compound & space group & case & functional & result \\
\hline
FePtPdNi5 & P4/mmm & - & GGA-PBEsol & mean density of states in a window of roughly ±0.4 eV centred on EF 1.167 states/eV per atom; spin polarization near the Fermi level -43.20 %; largest local magnetic moment (spin contribution) 2.865 μ_B \\
Y2RuFeSi2 & P-4m2 & - & LDA & mean density of states in a window of roughly ±0.4 eV centred on EF 0.807 states/eV per atom \\
α-tin monoxide & - & Tl_Sn, 25% Tl & HSE & mean density of states in a window of roughly ±0.4 eV centred on EF 0.132 states/eV per atom \\
Ca4InSb & P4/mmm & neutral V_Ca, 24-atom cell & r²SCAN & mean density of states in a window of roughly ±0.4 eV centred on EF 0.478 states/eV per atom \\